Calculated properties

Compound & System & Functional & Calculated largest gap near E$_{F}$ [eV] & Calculated gap between the highest occupied and lowest unoccupied levels [eV] & max. atomic spin moment m$_{s}$ [μ_B] \\
\hline
Mn$_{2}$NiO$_{8}$ & two-dimensional structure & DFT-HSE06 & 2.943 & 2.943 & 1.718 \\